{"formula": "Co2NiPd6", "sg": "C2/m", "xc": "r2SCAN", "magnetic moment per atom [μB per atom]": 0.79}
{"formula": "TiNb4Al", "sg": "P2_1/m", "xc": "r2SCAN", "DOS at the Fermi level [per eV per atom]": 1.00}
{"formula": "ScMgRhIr", "sg": "F-43m", "xc": "r2SCAN", "unscreened Drude plasma frequency ħω_p [eV]": 6.65, "energy of the lowest plasmon mode [eV]": 12.44, "plasmonic figure of merit −ε′/ε″ at 633 nm": 0.42, "total solar absorptance of an opaque surface [%]": 36, "light transmittance τv of a 10 nm layer [%]": 34, "average interband dielectric loss factor ε″ over the 800–2500 nm band": 21}
{"formula": "NiMn2Fe3(PO4)6", "sg": "P1", "xc": "r2SCAN+U shifted to the HSE06 gap", "refractive index (589 nm, 17° from c)": 1.67, "principal refractive index at 589 nm (20° from a)": 2.07, "refractive index at 589 nm in a direction 24° from the b axis": 2.53}
{"formula": "Sc2BiTe", "sg": "R3m", "xc": "r2SCAN+rVV10", "computed Eg^SOC [eV]": 0.00}
{"formula": "CaHI", "sg": "P4/nmm", "xc": "r2SCAN+rVV10", "incompressibility [GPa]": 25}
{"formula": "CaAg2In4", "sg": "Pnma", "xc": "r2SCAN", "nearest-neighbour bond length d(Ag–In) [Å]": 2.84, "nearest-neighbour bond length d(Ca–In) [Å]": 3.31}
{"formula": "NiPd7Cu4", "sg": "P-1", "xc": "r2SCAN", "number of electrons in occupied 3d states per Ni atom": 8.6, "Ni 3d-band center vs. EF (occupied states) [eV]": -2.36, "number of electrons in occupied 4d states per Pd atom": 9.4, "Pd 4d-band center vs. EF (occupied states) [eV]": -2.67, "number of electrons in occupied 3d states per Cu atom": 9.8, "Cu 3d-band center vs. EF (occupied states) [eV]": -2.17}
{"formula": "CeCoSb2", "sg": "P4/nmm", "xc": "r2SCAN", "G [GPa]": 44.2, "modulus of elasticity [GPa]": 102, "ν": 0.16, "ρ [g cm⁻³]": 7.85, "hydrostatic bulk modulus [GPa]": 48.1, "universal anisotropy index A^U": 0.20}
{"formula": "HfTa2Nb", "sg": "Immm", "xc": "r2SCAN", "volume per atom [Å³/atom]": 18.9}
{"formula": "TmSb", "sg": "Fm-3m", "xc": "r2SCAN+rVV10", "volume-specific absorption cross-section σ_abs/V of a small sphere in H₂O (400–700 nm) [μm²/μm³]": 12, "volume-specific absorption cross-section σ_abs/V of a small sphere in H₂O (700–1350 nm) [μm²/μm³]": 4.2}
{"formula": "ScCo6Al5", "sg": "Cmmm", "xc": "r2SCAN", "volume per atom [Å³/atom]": 12.0}
{"formula": "FrCoVF6", "sg": "C2/m", "xc": "r2SCAN+U", "formation energy from the elements [eV per atom]": -2.94}
{"formula": "ZnInGeAs3", "sg": "Cm", "xc": "HSE06", "computed direct gap Eg^dir [eV]": 0.31, "computed Eg^SOC [eV]": 0.24, "computed Eg^dir (with SOC) [eV]": 0.24}
{"formula": "BaCuIn2", "sg": "Cmcm", "xc": "r2SCAN", "unscreened Drude plasma frequency ħω_p [eV]": 3.95, "lowest principal unscreened plasma frequency [eV]": 3.48, "energy of the lowest plasmon mode [eV]": 10.01, "plasmonic figure of merit −ε′/ε″ at 633 nm": 0.02, "total solar absorptance of an opaque surface [%]": 45, "light transmittance τv of a 10 nm layer [%]": 26}
{"formula": "Sn2(PO4)2(SO4)", "sg": "Cc", "xc": "r2SCAN", "number of electrons in occupied 3p states per S atom": 1.2, "occupied S 3p band center relative to the valence band maximum [eV]": -6.95, "number of electrons in occupied 2p states per O atom": 5.0, "occupied O 2p band center relative to the valence band maximum [eV]": -2.89}